RPBE//rev-vdW-DF2 gives RuCl4 on Ru(0001) with 11.8 preadsorbed Si atoms per nm² (slab cell with a surface area of 1.02 nm²) (remark: the same calculation in rev-vdW-DF2 missed its lab check on clean surfaces; it may split as it lands; the layer has a lower arrangement that the search missed) an adsorption energy (negative if bound) of -3.71 eV and a change in adsorption energy from the clean surface (positive if weaker) of 0.19 eV.